Calculated properties

Crystal; Symmetry; Case; Method; Remark; Defect formation energy [eV]; measured
hexagonal NbMoS2Se2; P-6m2, no. 187; neutral molybdenum antisite on the niobium site, 24-atom cell, chemical potentials of the pure elements; PET-OMAD-S (machine-learned potential); doubtful: it includes the strain energy of another functional's geometry; 0.45; -
ReSTe; I-4m2; neutral H interstitial, 24-atom cell, from the pure elements; DFT-PBE; -; 1.43; -
wurtzite gallium monoarsenide; -; neutral lithium in an interstitial position, 36-atom host supercell, Ga-rich regime; SevenNet-l3i5 (machine-learned potential); -; -0.60; -
tetragonal ZrTa4C5; I4/m, no. 87; neutral vacancy on the tantalum sublattice, 30-atom cell, chemical potentials of the pure elements; DFT-PBEsol; -; 5.06; -
GaAl5P3As3; P3m1; neutral P-on-As antisite (site 2 of 3), 48-atom cell, from the pure elements; DFT-r2SCAN; -; -0.16; -
Mo2S3Se; Pmm2; neutral Se interstitial, 24-atom cell, from the pure elements; r2SCAN+D3(BJ); -; 2.92; -
hexagonal Pt2Sn3; P63/mmc, no. 194; neutral vacancy on the tin sublattice (6-fold site), 30-atom host supercell, Pt-rich regime; PET-MAD-S 1.6 (machine-learned potential); -; 0.88; -
copper; -; neutral vacancy, 27-atom cell, chemical potentials of the pure elements; DFT-PBEsol; -; 1.15; Cu (fcc, Fm-3m): vacancy formation energy 1.18 eV (dilatometry and X-ray lattice expansion)